| Crystal | System | Functional | Remark | Result |
|---|---|---|---|---|
| amorphous Ga-Zn oxide (Ga:Zn = 1:2) | O atom (bonded to 4 Zn at 1.91 to 2.15 Å), defect-free, quenched sample 2 | r2SCAN | such values missed their lab check; a learned potential made the glass | ¹⁷O C_Q 3.81 MHz; quadrupole asymmetry parameter η 0.30 |
| In-Ga-O in the amorphous phase (In:Ga at. ratio 1:5) | O atom (bonded to 3 Ga; 2.79 Å from the defect) at interstitial H (charge -1; as H on metal; nearest metals Ga at 1.6 Å, Ga at 2.6 Å, Ga at 3.1 Å, Ga at 3.2 Å and Ga at 3.3 Å) | HSE06 on r2SCAN geometries | such values missed their lab check; a learned potential made the glass; usually not the lowest form at this charge | ¹⁷O C_Q 5.58 MHz |